Q: What does HSE12s give for a film, in (001) orientation, of yttrium monosulfide (approx. thickness 11 Å, Mn instead of the outermost Y) (remark: doubtful: this k-mesh is coarse for a metal)?
A: The electron work function is 3.35 eV.

Q: What does PBEsol+SOC give for the (100) surface of PuMn2Si2 (I4/mmm) (5.7 Å thick film)?
A: The electron work function is 3.75 eV.

Q: What does LDA give for the (11-20) surface of Al2C (P-3m1) (7.7 Å thick film)?
A: The electron work function is 4.73 eV.

Q: What does r2SCAN give for the (110) surface of HfZrBi (I4mm) (5.3 Å thick film)?
A: The electron work function is 3.91 eV.

Q: What does SG4 give for the (100) surface of K2CuNbS4 (Fddd) (6.9 Å film)?
A: The electron work function is 3.71 eV.

Task: estimate the r2SCAN+D3(BJ)-ATM result for a sheet of Ca3Cu2O4Br2 (I4/mmm) (2 layers).
Answer: electron work function 5.74 eV

Q: What does LDA give for the (100) surface of Hf2IrSi2 (P4/mbm) (9.3 Å film)?
A: The electron work function is 4.22 eV.

Q: What does LDA give for the (100) surface of TiAlN (I-4m2) (4.2 Å thick film)?
A: The electron work function is 3.28 eV.

Task: estimate the PBEsol result for cadmium substituting for gallium (next to 1 Ga and 3 Te) in a sheet of Ga2TeS (on 1 of 18 sublattice sites) (remark: doubtful).
Answer: electron work function 4.80 eV

Task: estimate the optB88-vdW result for a film, in (110) orientation, of ScAuAg (approx. thickness 7 Å, Pd instead of the outermost Ag).
Answer: electron work function 4.18 eV

Q: What does r2SCAN give for the (110) surface of Hf4TiZn5 (P4/mmm) (6.8 Å thick film)?
A: The electron work function is 4.32 eV.

Task: estimate the HSE06 result for the (001) surface of Ag2Te3 (Immm) (9.9 Å thick film) (remark: doubtful).
Answer: electron work function 5.01 eV

Task: estimate the LDA result for the neutral zinc vacancy in a sheet of CdZn2Se3 (simulation box of 36 atoms).
Answer: electron work function 6.15 eV

Q: What does HSE06 give for the (100) surface of Ba2Sr3Pd (Immm) (8.8 Å film)?
A: The electron work function is 2.50 eV.

Task: estimate the HSE06 result for the (101) surface of FePt4Zn (P4/mmm) (10.6 Å thick film).
Answer: electron work function 4.74 eV

Q: What does PBEsol give for the (001) surface of NiV2S4 (C2/m) (15.6 Å film)?
A: The electron work function is 5.24 eV.

Task: estimate the LDA result for a film, in (110) orientation, of ZrAg4 (slab thickness ca. 14 Å, Miller indices {210} in the underlying cubic lattice, Au substitution at the outermost Ag positions).
Answer: electron work function 5.20 eV

Q: What does PBEsol give for the (001) surface of Ag4Al3 (I4/mmm) (13.9 Å thick film)?
A: The electron work function is 4.67 eV.

Task: estimate the LDA result for the (110) surface of VNi2Ga (Fm-3m) (8.1 Å film).
Answer: electron work function 4.84 eV

Q: What does r2SCAN+SOC give for the (10-10) surface of Zr6CuAs2 (P-62m) (19.2 Å thick film)?
A: The electron work function is 3.66 eV.

Q: What does PBEsol give for the (010) surface of Ca2RhGeSn (C2/m) (4.4 Å thick film)?
A: The electron work function is 3.33 eV.

Q: What does r2SCAN give for the (101) surface of V8Mo (I4/mmm) (11.3 Å thick film)?
A: The electron work function is 3.88 eV.

Task: estimate the PBEsol result for the (110) surface of Mo8Ru (I4/mmm) (13.2 Å film).
Answer: electron work function 4.88 eV

Q: What does PBEsol give for a (001) film of Sc5Si2Te2 (about 11 Å thick (on the ordered crystal's own axes), with Y for the outermost Sc)?
A: The electron work function is 2.69 eV.

Q: What does PBEsol give for the (10-10) surface of Sr6RhGa2 (P-62m) (7.6 Å thick film)?
A: The electron work function is 2.56 eV.

Q: What does r2SCAN give for the (110) surface of Ti2TaGe (P4/mmm) (11.7 Å thick film)?
A: The electron work function is 4.55 eV.

Task: estimate the HSEsol result for a freestanding sheet of AgBrCl (remark: doubtful: the run may have ended in a false, metastable or unconverged electronic or spin state).
Answer: electron work function 6.98 eV

Task: estimate the HSE03 result for the (001) surface of NiCuTe (P4/nmm) (11.5 Å film).
Answer: electron work function 4.42 eV

Q: What does optPBE-vdW give for the (100) surface of BeZnGe2As4 (I-42m) (13.8 Å thick film)?
A: The electron work function is 4.66 eV.

Task: estimate the r2SCAN+D3(BJ)-ATM result for the (11-20) surface of AgAl7 (R-3m) (7.2 Å thick film).
Answer: electron work function 4.05 eV

Task: estimate the PBEsol result for a film, in (001) orientation, of Sc6Ag5Sn (slab thickness ca. 7 Å, Miller indices {110} in the underlying cubic lattice, Cd substitution at the outermost Ag positions).
Answer: electron work function 4.04 eV

Q: What does HISS give for the (10-10) surface of Ti6N2O (P-31m) (8.9 Å thick film)?
A: The electron work function is 2.86 eV.